DFT results

When C24H34Cl2N4NiO4P2S4 (P-1, #2) is calculated with r²SCAN with spin–orbit coupling, the valence-band Δ_SO is 0.17 eV, the spin splitting of the valence band is 0.00 meV, the linear-in-k valence-band spin-splitting parameter is 0.00 eV Å, the spin splitting of the conduction band is 0.00 meV and the k-linear conduction-band spin-splitting coefficient is 0.00 eV Å.
When GaInCu2Te2Se2 (C2, #5) is calculated with r²SCAN with spin–orbit coupling, the valence-band Δ_SO is 0.34 eV, the spin splitting of the valence band is 0.00 meV, the linear-in-k valence-band spin-splitting parameter is 0.33 eV Å, the spin splitting of the conduction band is 0.00 meV and the k-linear conduction-band spin-splitting coefficient is 0.45 eV Å.
We ran r²SCAN with spin–orbit coupling on ordered Mg0.5Zn0.5Se (P3m1, #156) and found that its valence-band Δ_SO is 0.37 eV, its spin splitting of the valence band is 0.00 meV and its spin splitting of the conduction band is 0.00 meV.
We ran r²SCAN with spin–orbit coupling on IrTh6Cl15 (Im-3m, #229) and found that its valence-band Δ_SO is 0.11 eV, its spin splitting of the valence band is 0.00 meV, its linear-in-k valence-band spin-splitting parameter is 0.00 eV Å, its spin splitting of the conduction band is 0.00 meV and its k-linear conduction-band spin-splitting coefficient is 0.00 eV Å.
When Cu3I2Cl (Imm2, #44) is calculated with r²SCAN with spin–orbit coupling, the valence-band Δ_SO is 0.22 eV, the spin splitting of the valence band is 0.00 meV, the linear-in-k valence-band spin-splitting parameter is 0.08 eV Å and the spin splitting of the conduction band is 0.00 meV.
When In3AlAs4 (P-43m) is calculated with r²SCAN with spin–orbit coupling, the valence-band Δ_SO is 0.32 eV, the spin splitting of the valence band is 0.00 meV and the spin splitting of the conduction band is 0.00 meV.
When SrZnAsH (P4/nmm) is calculated with r²SCAN with spin–orbit coupling, the valence-band Δ_SO is 0.26 eV, the spin splitting of the valence band is 0.00 meV, the linear-in-k valence-band spin-splitting parameter is 0.00 eV Å, the spin splitting of the conduction band is 0.00 meV and the k-linear conduction-band spin-splitting coefficient is 0.00 eV Å.
We ran r²SCAN with spin–orbit coupling on Cs2Cd2Te2S (C2/m) and found that its valence-band Δ_SO is 0.51 eV, its spin splitting of the valence band is 0.00 meV, its linear-in-k valence-band spin-splitting parameter is 0.00 eV Å, its spin splitting of the conduction band is 0.00 meV and its k-linear conduction-band spin-splitting coefficient is 0.00 eV Å.